formula & case & functional & remark & 2D elastic constant C11 of one layer [N/m] & 2D elastic constant C12 of one layer [N/m] \\
\hline
a bilayer of BiTeI (Te-Bi-I from the bottom) on BiTeI (I-Bi-Te from the bottom) sliding from AcB CaB to AcB AbC stacking & sites lettered from the bottom, anions in capitals & DFT-LDA & not checked against measurements & 29.6 & 8.6 \\
AbbA BccB → AbbA CaaC sliding transition in GaSe-type In$_{2}$SSe bilayers with Se faces at the interface (S-In-In-Se below, Se-In-In-S above) & stacking written from the bottom layer up, anion sites capitalized & DFT-LDA & not checked against measurements & 61.6 & 17.8 \\
MoSSe (Se-Mo-S upward) sliding atop MoSSe (S-Mo-Se upward) from AbA BcB to AbA CaC stacking & biaxial strain of +4%, stacking sequence read from the bottom up, capital letters denote anions & DFT-LDA & not checked against measurements & 100.4 & 23.6 \\